Crystal & Symmetry & System & Theory & Volume [A^3/atom] \\
\hline
intermetallic PtZn$_2$In & I$\bar{4}$m2, No. 119 & - & HSE & 16.1 \\
SnPbGe$_4$S$_2$Te$_4$ & Cm, No. 8 & +3% biaxial strain in the (001) plane & GGA-PBEsol & 26.7 \\